crystal	space group	theory	energy of formation [eV/atom]
rhombohedral MgGaScO4	R3m, #160	r2SCAN	-2.99